Task: estimate the DD-r2SCAN result for Zn on Ga's site next to a vacancy of Ga in wurtzite GaN (P63mc) (net spin 3 μB at charge -1 and 2 μB at charge -2) (remark: the spin is unsure; the pair isn't bound at some charges; such values missed their lab check).
Answer: ΔE_rel at q = -1, initial geometry q = -2 0.52 eV, HR factor, q = -1, starting at the q = -2 geometry 12, effective phonon energy ħΩ in charge state -1, along the -1/-2 configuration coordinate 35 meV, ΔE_rel at q = -2, initial geometry q = -1 0.62 eV, HR factor, q = -2, starting at the q = -1 geometry 14 and effective phonon energy ħΩ in charge state -2, along the -1/-2 configuration coordinate 37 meV

Q: What does HISS give for the Cl_{i}–Ge_{Si} complex in diamond cubic Si (Fd-3m, no. 227) (total magnetization (μB): 0 for q = +1, 1 for q = 0) (remark: the pair isn't bound at some charges; such values missed their lab check)?
A: The ΔE_rel at q = +1, initial geometry q = 0 is 0.25 eV, the HR factor, q = +1, starting at the q = 0 geometry is 17, the effective phonon energy ħΩ in charge state +1, along the +1/0 configuration coordinate is 15 meV, the effective phonon energy ħΩ in charge state 0, along the +1/0 configuration coordinate is 11 meV and the emission linewidth at 0 K for hole capture by the 0 charge state is 0.13 eV.

Q: What does r2SCAN meta-GGA give for C on N's site next to a vacancy of Al in wurtzite AlN (P63mc) (net spin 1 μB at charge +1 and 0 μB at charge 0, in a metastable form at charge +1) (remark: it has rearranged away from the named sites; one charge is never the lowest (negative U); the same atoms are lower as another defect; such values missed their lab check)?
A: The ΔE_rel at q = +1, initial geometry q = 0 is 0.73 eV, the HR factor, q = +1, starting at the q = 0 geometry is 14, the effective phonon energy ħΩ in charge state +1, along the +1/0 configuration coordinate is 43 meV, the ΔE_rel at q = 0, initial geometry q = +1 is 0.93 eV, the HR factor, q = 0, starting at the q = +1 geometry is 17 and the effective phonon energy ħΩ in charge state 0, along the +1/0 configuration coordinate is 49 meV.